Simulation summary

Formula & Symmetry & System & Functional & Remark & Result \\
\hline
TeAsCl & P3m1, no. 156 & two-dimensional structure, layer count 3 & MS0 & doubtful & work function φ 3.3 eV \\
Lu2O2Se & P63/mmc & neutral O interstitial, 30-atom cell, from the pure elements & r2SCAN meta-GGA & - & ΔE$_{f}$ -0.2 eV \\
Zr2PdNiCu2In2 & P-4m2 & - & optPBE-vdW & - & density of states within about 0.4 eV of the Fermi energy 0.438 states/eV per atom \\
Zr$_{6}$N$_{2}$O (001) & Pnnm, no. 58 & d$_{slab}$ = 4.9 Å & DFT-LDA & - & work function φ 3.4 eV \\
Mg$_{3}$Y$_{3}$PtPd$_{2}$ (10$\bar{1}$0) & P$\bar{6}$2m, no. 189 & d$_{slab}$ = 12.6 Å & HSE06 hybrid DFT & - & work function φ 3.1 eV \\
LiSeAsS & Cm, no. 8 & As-site Si ($\mathrm{Si_{As}}$), Si doping level: 25% & r2SCAN meta-GGA & - & lattice parameter a 5.523 Å; unit-cell edge length b 5.232 Å; c lattice constant 5.734 Å; mean distance between the dopant and the closest atom 2.075 Å; atomic volume change ΔΩ/Ω$_{0}$ 0.384 % \\
Ca$_{2}$Au$_{3}$InAl$_{4}$ & P$\bar{4}$m2, no. 115 & In-site Cd ($\mathrm{Cd_{In}}$), 1 in every 4 substituted & PET-OMAD-S (machine-learned potential) & - & ΔE$_{sub}$ 0.0 eV \\
Eu2PBr & R-3m & (10-10) surface, 4.9 Å film & DFT (PBEsol) & - & density of states within about 0.2 eV of the Fermi energy 1.523 states/eV per atom; spin polarization near the Fermi level 99.26 %; maximum local spin moment 6.872 Bohr magnetons \\
Ga6Al2N5P3 & Cm & neutral Cu interstitial, 32-atom cell & r2SCAN meta-GGA & - & density of states within about 0.4 eV of the Fermi energy 0.081 states/eV per atom \\
CaGa$_{2}$As$_{2}$ & P6$_{3}$/mmc, no. 194 & Ga-site In ($\mathrm{In_{Ga}}$), 1 in every 28 substituted & MACE-MPA-0+D3(BJ) (machine-learned potential) & - & ΔE$_{sub}$ 0.4 eV \\
Zr$_{3}$TaSi$_{2}$ (110) & Fmm2, no. 42 & d$_{slab}$ = 11.3 Å & PET-MAD-S 1.6 (machine-learned potential) & - & surface energy γ 2.3 J m-2 \\
Zr2TiVN4 & R3m & Cr substituting for V, 1 in 4 & DFT (PBEsol) & doubtful: the cells may differ in a second way, such as a distortion that only some of them made, so their differences needn't come from the stated change & density of states within about 0.4 eV of the Fermi energy 0.446 states/eV per atom \\
CoTeMoO$_{6}$ & - & neutral O vacancy ($\mathrm{V_{O}}$) (1-fold site) in a sheet, 36-atom host supercell & r2SCAN meta-GGA & not the ground state & distance between the outermost atomic planes 7.630 Å; average outward movement of the atoms coordinating the defect site -0.031 Å; greatest distance moved by any host atom 3.209 Å \\
HfSn2PtSe8 & - & Sb substituting for Sn (site 2 of 2) in a sheet, 1 in 6 & r²SCAN+D3(BJ)-ATM & - & ΔE$_{sub}$ 0.9 eV \\
Mg$_{5}$Al$_{9}$ & R$\bar{3}$m, no. 166 & neutral Al vacancy ($\mathrm{V_{Al}}$) (site 3 of 3), 56-atom host supercell & r2SCAN meta-GGA & doubtful: the cell, or its vacuum, may be too small for this result & average outward movement of the atoms coordinating the defect site -0.032 Å; greatest distance moved by any host atom 0.468 Å \\
ordered Ta$_{0.4}$Nb$_{0.6}$Ru & P2/m, no. 10 & neutral Ta antisite on the Ru site ($\mathrm{Ta_{Ru}}$) (next to 4 Nb, 6 Ru and 4 Ta), 30-atom host supercell & r²SCAN+SOC & - & density of states within about 0.4 eV of the Fermi energy 0.692 states/eV per atom \\
CaTi$_{2}$N$_{3}$ & Immm, no. 71 & - & MS-B86bl & doubtful: it includes the strain energy of another functional's geometry & formation energy from the elements -1.4 eV atom⁻¹ \\
α-Sr2VO4 & I4/mmm & - & vdW-DF & - & density of states within about 0.4 eV of the Fermi energy 0.288 states/eV per atom; spin polarization near the Fermi level 80.13 %; maximum local spin moment 0.783 Bohr magnetons \\
Mg$_{2}$ZrTiNi$_{4}$Bi$_{4}$ & I$\bar{4}$, no. 82 & - & HSE06 hybrid DFT & - & calculated band gap E$_{g}$ 0.4 eV \\
SrAg$_{2}$GaSi (100) & I4mm, no. 107 & d$_{slab}$ = 4.4 Å & DFT (PBEsol) & doubtful & density of states within about 0.2 eV of the Fermi energy 0.447 states/eV per atom \\
TiSn$_{3}$SAsSe$_{6}$ & Cm, no. 8 & dopants far apart & HSE06+D3(BJ) & doubtful: it includes the strain energy of another functional's geometry & energy of the pair relative to the two isolated defects 0.079 eV \\
RbKS & Pnma & (010) surface, 9.9 Å film & DFT-LDA & - & VBM depth below vacuum 2.9 eV \\
ScTi$_{2}$N$_{3}$ (010) & Immm, no. 71 & d$_{slab}$ = 8.6 Å & PET-MAD-S 1.6 (machine-learned potential) & - & surface energy γ 1.4 J m-2 \\
Al$_{2}$SSe$_{2}$ & I4$_{1}$md, no. 109 & S-site Te ($\mathrm{Te_{S}}$), 1 in every 6 substituted & DFT (PBEsol) & - & ΔE$_{sub}$ 0.9 eV \\